trigonal PbBi4S7 [P-3m1]; r²SCAN+rVV10; bulk modulus 37 GPa
Ti36N43 [R3]; r2SCAN meta-GGA; net magnetic moment 0.0 μB per atom